Computed values

Calculations on bond scission in adsorbed SiHF yielding SiH* + F* on the Si/Ti-terminated (131) plane of the C54 polymorph of TiSi2 (Miller indices for a < b < c) with r²SCAN+rVV10//rev-vdW-DF2 (remark: not checked against measurements) yield a reaction energy (each species adsorbed separately) of -0.56 eV.